Calculations on interstitial W in zinc-blende InP in F-43m with r2SCAN+rVV10 with HSE06 band edges (remark: a lower state may be missing; a further charge may be stable) yield a lowest value of q among the stable charge states of 0.00 e.